Computed values

Ba3Sr3Sn2Te8 (space group Pm) / PBEsol0 / theoretical band-gap energy 2.11 eV
In3Al2N2P3(100) slab (space group Imm2, #44), 7.5 Å thick / r²SCAN+D3(BJ) / ionization potential 5.14 eV
InGaAlN2P (space group C2, #5) / PBEsol (remark: doubtful: it relaxed to a cell whose proportions differ from the given one's by over 8%) / ΔHf -0.37 eV atom⁻¹
Cs2MoOCl5 (space group I4mm, #107) / r²SCAN / theoretical band-gap energy 1.49 eV
Sc5Pd4Au (space group P4/mmm, #123) / PBEsol / compression modulus 122 GPa
MoIr2 (space group Pnma), (100) surface, 7.1 Å film / HSE06 / DOS near EF (about ±0.2 eV) 0.767 states/eV per atom
YZrP2(10-10) slab (space group R-3m, #166), 8.8 Å thick / rMS-RPBEl / work function Φ 3.63 eV
Rb2NaIrCl6 (space group I4/m, #87) / LDA / theoretical largest gap near EF 1.550 eV / theoretical HOMO-LUMO gap 1.550 eV
Au3Ge2 (space group P-1), (010) surface, 21.0 Å film / PBEsol / DOS near EF (about ±0.2 eV) 0.363 states/eV per atom
bct Sn(001) slab (space group I4/mmm, #139), 11.8 Å thick / PBEsol / ⟨dNN⟩ 3.155 angstrom / vertical distance between the film's topmost and bottommost nuclei 9.860 angstrom / shortest interatomic distance 3.119 angstrom
Pd8GaTe2 (space group P-1, #2) / r²SCAN / DOS near EF (about ±0.4 eV) 0.398 states/eV per atom
InGa4AsSb4 (space group Cm, #8), neutral antisite arsenic on the gallium sublattice (site 4 of 4), 30-atom supercell, referenced to the pure elements / N12 (remark: doubtful: it includes the strain energy of another functional's geometry) / energy of formation 1.17 eV
FePt3Ni2 (space group P-1, #2) / EAM (force field) / volume 12.7 Å³ per atom
GaAl4As2Sb3 (space group R3m, #160), zinc substitutional on gallium, with 25% zinc / HSE12s / theoretical HOMO-LUMO gap 0.000 eV
InAl2NAs2, film with its surfaces parallel to the (11-20) planes, ~8 Å thick, indexed on the ordered crystal's axes, outermost As replaced by P / HISS (remark: doubtful: the k-points may have missed a band edge, or a crossing of bands) / ionization potential 6.10 eV
Ga3B15P17O (space group P31m, #157) / HSE06 / DOS near EF (about ±0.4 eV) 0.034 states/eV per atom